[DFT (PBEsol)] Ga4NP2Sb(11-20) slab in P3m1, No. 156, 3.8 Å film: surface energy = 0.26 J m⁻²
[DFT (PBEsol)] ordered Hf0.25Ti0.75Si(010) slab in Pmc2_1, No. 26, 10.1 Å film: surface energy = 2.65 J m⁻²